At the r2SCAN meta-GGA level, GaRuO4 (gallium ruthenium oxide) in Cmmm shows a net magnetization of 0.00 μB/atom.